Computed values

Na$_{2}$PdC$_{2}$ (P$\bar{3}$m1) / HSE06 / electronic dielectric constant 5.49 / refractive index 2.34 / birefringence 0.678 / reflectivity below the band gap 0.162 / electronic dipole polarizability 12.8 Å³ per formula unit
RbGd2CuS4 (Cmcm) / HSE06 / electronic dielectric constant 5.42 / refractive index 2.33 / birefringence 0.178 / reflectivity below the band gap 0.159 / electronic dipole polarizability 27.3 Å³ per formula unit
Zn$_{4}$SeS$_{3}$ (P$\bar{4}$3m) / HSE06 / electronic dielectric constant 5.36 / refractive index 2.32 / birefringence 0.000 / reflectivity below the band gap 0.157 / electronic dipole polarizability 23.0 Å³ per formula unit
TaOF3 (Cmcm) / HSE06 / electronic dielectric constant 2.94 / refractive index 1.72 / birefringence 0.227 / reflectivity below the band gap 0.069 / electronic dipole polarizability 6.00 Å³ per formula unit
InAlF$_{6}$ (P$\bar{3}$1c) / HSE06 / electronic dielectric constant 2.10 / refractive index 1.45 / birefringence 0.013 / reflectivity below the band gap 0.033 / electronic dipole polarizability 6.13 Å³ per formula unit
Bi3FeMo2O12 (C2/c) / r2SCAN+U and HSE06 / electronic dielectric constant 5.10 / ε$_{ionic}$ 21.2 / refractive index 2.26 / birefringence 0.097 / reflectivity below the band gap 0.149 / electronic dipole polarizability 34.3 Å³ per formula unit
Ca$_{4}$Al$_{6}$CrO$_{16}$ (I$\bar{4}$) / r²SCAN / electronic dielectric constant 2.66 / ε$_{ionic}$ 5.33 / refractive index 1.63 / birefringence 0.003 / reflectivity below the band gap 0.057 / electronic dipole polarizability 34.0 Å³ per formula unit
LaAgSnTe3 (P21/m) / HSE06 / electronic dielectric constant 11.9 / refractive index 3.45 / birefringence 0.164 / reflectivity below the band gap 0.303 / electronic dipole polarizability 35.4 Å³ per formula unit
Pb$_{3}$Mg$_{3}$(TeO$_{6}$)(PO$_{4}$)$_{2}$ (P321) / r²SCAN / electronic dielectric constant 3.42 / refractive index 1.85 / birefringence 0.046 / reflectivity below the band gap 0.089 / electronic dipole polarizability 34.2 Å³ per formula unit / largest ω$_{LO}$ among the polar modes 1102 cm-1
Ba3Hf2TiO9 (P-3m1) / HSE06 / electronic dielectric constant 4.48 / refractive index 2.12 / birefringence 0.003 / reflectivity below the band gap 0.128 / electronic dipole polarizability 26.8 Å³ per formula unit
copper zinc titanium sulfide Cu2ZnTiS4 (I-42m, tetragonal) / r²SCAN / electronic dielectric constant 9.91 / ε$_{ionic}$ 3.26 / refractive index 3.15 / birefringence 0.239 / reflectivity below the band gap 0.268 / electronic dipole polarizability 26.9 Å³ per formula unit
Li$_{2}$P$_{2}$S$_{6}$ (C2/m) / HSE06 / electronic dielectric constant 4.42 / refractive index 2.10 / birefringence 0.290 / reflectivity below the band gap 0.126 / electronic dipole polarizability 27.0 Å³ per formula unit
Ga2Se2S (Cc) / r²SCAN / electronic dielectric constant 6.25 / ε$_{ionic}$ 3.72 / refractive index 2.50 / birefringence 0.069 / reflectivity below the band gap 0.184 / electronic dipole polarizability 18.5 Å³ per formula unit
ScIn$_{2}$CrO$_{6}$ (R3) / r2SCAN+U and HSE06 / electronic dielectric constant 4.34 / ε$_{ionic}$ 9.54 / refractive index 2.08 / birefringence 0.052 / reflectivity below the band gap 0.124 / electronic dipole polarizability 14.6 Å³ per formula unit
Ba2ScAlSe5 (Cmc21) / r2SCAN and r2SCAN+rVV10 / electronic dielectric constant 5.80 / ε$_{ionic}$ 7.11 / refractive index 2.41 / birefringence 0.115 / reflectivity below the band gap 0.171 / electronic dipole polarizability 36.9 Å³ per formula unit
BaNpO3 (Pm-3m) / HSE06 / electronic dielectric constant 4.34 / refractive index 2.08 / birefringence 0.000 / reflectivity below the band gap 0.123 / electronic dipole polarizability 11.0 Å³ per formula unit
Mg$_{2}$GaO$_{2}$(BO$_{3}$) (Pbam) / HSE06 / electronic dielectric constant 3.05 / refractive index 1.75 / birefringence 0.009 / reflectivity below the band gap 0.074 / electronic dipole polarizability 8.14 Å³ per formula unit
Ba$_{2}$SrAl$_{2}$As$_{4}$ (C2/m) / r2SCAN and r2SCAN+rVV10 / electronic dielectric constant 8.79 / ε$_{ionic}$ 7.89 / refractive index 2.97 / birefringence 0.238 / reflectivity below the band gap 0.246 / electronic dipole polarizability 43.3 Å³ per formula unit
LaInPO (R$\bar{3}$m) / HSE06 / electronic dielectric constant 7.81 / refractive index 2.79 / birefringence 0.068 / reflectivity below the band gap 0.224 / electronic dipole polarizability 14.6 Å³ per formula unit
Ca$_{2}$Mo$_{3}$O$_{8}$ (P$\bar{1}$) / HSE06 / electronic dielectric constant 4.56 / refractive index 2.14 / birefringence 0.484 / reflectivity below the band gap 0.131 / electronic dipole polarizability 22.6 Å³ per formula unit
La$_{3}$MnGa$_{5}$O$_{14}$ (P321) / HSE06 / electronic dielectric constant 3.90 / refractive index 1.97 / birefringence 0.042 / reflectivity below the band gap 0.107 / electronic dipole polarizability 34.9 Å³ per formula unit
Ca$_{2}$SnS$_{3}$ (P$\bar{3}$m1) / HSE06 / electronic dielectric constant 6.23 / refractive index 2.50 / birefringence 0.120 / reflectivity below the band gap 0.183 / electronic dipole polarizability 21.7 Å³ per formula unit
Cs$_{2}$Al$_{2}$O(PO$_{4}$)$_{2}$ (P$\bar{1}$) / HSE06 / electronic dielectric constant 2.36 / refractive index 1.53 / birefringence 0.014 / reflectivity below the band gap 0.045 / electronic dipole polarizability 18.6 Å³ per formula unit
MgMn$_{4}$O$_{8}$ (Pc) / HSE06 / electronic dielectric constant 4.88 / refractive index 2.21 / birefringence 0.194 / reflectivity below the band gap 0.142 / electronic dipole polarizability 19.3 Å³ per formula unit